We ran DFT-LDA on HgTl2ClF [I-4m2] (remark: doubtful: the cell and its end members may not have kept one structure) and found that its formation energy referenced to the I4/mmm phases of HgTl2F2 and HgTl2Cl2 is 97.88 meV/atom.